Q: What does PBEsol+DMFT give for α-Sr₂VO₄ (space group I4/mmm)?
A: The largest local d moment surviving at long times in the paramagnet is 0.683 μ_B and the largest instantaneous d-shell magnetic moment is 1.575 μ_B.

Q: What does PBEsol+DMFT give for FeIr₆Pt (space group P4/mmm)?
A: The largest local d moment surviving at long times in the paramagnet is 1.177 μ_B and the largest instantaneous d-shell magnetic moment is 2.166 μ_B.

Task: estimate the PBEsol+DMFT result for LiTaRuSi (space group F-43m).
Answer: largest local d moment surviving at long times in the paramagnet 0.000 μ_B and largest instantaneous d-shell magnetic moment 1.455 μ_B

Q: What does PBEsol+DMFT give for the (100) SmTiGe surface (space group I4/mmm) (film thickness 4.0 Å)?
A: The largest local d moment surviving at long times in the paramagnet is 0.597 μ_B, the largest instantaneous d-shell magnetic moment is 1.729 μ_B and the mass enhancement m*/m is 1.351.

Q: What does PBEsol+DMFT give for the (11-20) PtCoGe surface (space group P3m1) (film thickness 4.0 Å)?
A: The largest local d moment surviving at long times in the paramagnet is 1.656 μ_B and the largest instantaneous d-shell magnetic moment is 1.876 μ_B.

Q: What does PBEsol+DMFT give for a neutral O vacancy (next to 3 Ti) in TiNbO4 (space group Pmma) (24-atom cell)?
A: The largest local d moment surviving at long times in the paramagnet is 0.426 μ_B and the largest instantaneous d-shell magnetic moment is 1.469 μ_B.

Q: What does PBEsol+DMFT give for neutral Co on the Al site (11-fold site) in Sc₃Co₂Al₄ (space group P-6) (periodic cell with 27 atoms)?
A: The largest local d moment surviving at long times in the paramagnet is 0.435 μ_B and the largest instantaneous d-shell magnetic moment is 1.475 μ_B.

Q: What does PBEsol+DMFT give for a neutral Zn vacancy defect (next to 1 Ca, 6 Co and 7 Zn) in CaCo₅Zn₇ (space group C2) (periodic cell with 26 atoms)?
A: The largest local d moment surviving at long times in the paramagnet is 0.902 μ_B and the largest instantaneous d-shell magnetic moment is 1.570 μ_B.

Q: What does PBEsol+DMFT give for a Pb-for-Sn substitution in Heusler MnCo₂Sn (1 out of 8)?
A: The largest local d moment surviving at long times in the paramagnet is 3.578 μ_B and the largest instantaneous d-shell magnetic moment is 3.723 μ_B.

Task: estimate the PBEsol+DMFT result for the (11-20) CaNbO₃ surface (space group R3c) (film thickness 5.6 Å).
Answer: largest local d moment surviving at long times in the paramagnet 0.680 μ_B and largest instantaneous d-shell magnetic moment 1.516 μ_B

Task: estimate the PBEsol+DMFT result for an O-for-B substitution in NiB (space group Cmcm) (O doping level: 25%).
Answer: largest local d moment surviving at long times in the paramagnet 0.168 μ_B and largest instantaneous d-shell magnetic moment 1.055 μ_B

Q: What does PBEsol+DMFT give for Ca2CuO3 (space group Immm)?
A: The largest local d moment surviving at long times in the paramagnet is 0.750 μ_B and the largest instantaneous d-shell magnetic moment is 0.905 μ_B.

Task: estimate the PBEsol+DMFT result for the (110) VCrFe₂ surface (space group F-43m) (film thickness 6.0 Å).
Answer: largest local d moment surviving at long times in the paramagnet 1.437 μ_B, largest instantaneous d-shell magnetic moment 2.278 μ_B and mass enhancement m*/m 2.564

Q: What does PBEsol+DMFT give for a neutral I vacancy defect (1-fold site) in MnI₄ (space group P-1) (periodic cell with 30 atoms)?
A: The largest local d moment surviving at long times in the paramagnet is 4.318 μ_B and the largest instantaneous d-shell magnetic moment is 4.400 μ_B.

Task: estimate the PBEsol+DMFT result for Ca₄RuO₆ (space group R-3c).
Answer: largest local d moment surviving at long times in the paramagnet 1.683 μ_B and largest instantaneous d-shell magnetic moment 2.048 μ_B

Task: estimate the PBEsol+DMFT result for a Nb-for-Al substitution in Cr3Si-type Mo₃Al (Nb doping level: 25%).
Answer: largest local d moment surviving at long times in the paramagnet 0.000 μ_B and largest instantaneous d-shell magnetic moment 1.758 μ_B

Q: What does PBEsol+DMFT give for CrGe₂ (space group Pnma)?
A: The largest local d moment surviving at long times in the paramagnet is 0.158 μ_B, the largest instantaneous d-shell magnetic moment is 1.920 μ_B and the mass enhancement m*/m is 1.265.

Task: estimate the PBEsol+DMFT result for Mg2RuIn (space group P63/mmc).
Answer: largest local d moment surviving at long times in the paramagnet 0.091 μ_B and largest instantaneous d-shell magnetic moment 1.340 μ_B

Q: What does PBEsol+DMFT give for MnNi₄ (space group C2/m)?
A: The largest local d moment surviving at long times in the paramagnet is 3.177 μ_B and the largest instantaneous d-shell magnetic moment is 3.433 μ_B.

Task: estimate the PBEsol+DMFT result for an Al-for-Pt substitution (site 3 of 4) in Fe₂Pt₉Au (space group P4/mmm) (1 out of 36).
Answer: largest local d moment surviving at long times in the paramagnet 2.938 μ_B and largest instantaneous d-shell magnetic moment 3.073 μ_B

Task: estimate the PBEsol+DMFT result for a neutral Fe vacancy in FeCo3PtNi3 (space group R-3m) (32-atom cell).
Answer: largest local d moment surviving at long times in the paramagnet 2.615 μ_B and largest instantaneous d-shell magnetic moment 2.816 μ_B

Task: estimate the PBEsol+DMFT result for TiVO₄ (space group I-4m2).
Answer: largest local d moment surviving at long times in the paramagnet 0.915 μ_B and largest instantaneous d-shell magnetic moment 1.545 μ_B

Task: estimate the PBEsol+DMFT result for La₃NiSn (space group P6₃/mmc).
Answer: largest local d moment surviving at long times in the paramagnet 0.077 μ_B, largest instantaneous d-shell magnetic moment 1.031 μ_B and mass enhancement m*/m 1.065

Task: estimate the PBEsol+DMFT result for double perovskite NaLaFeWO₆.
Answer: largest local d moment surviving at long times in the paramagnet 3.795 μ_B and largest instantaneous d-shell magnetic moment 3.829 μ_B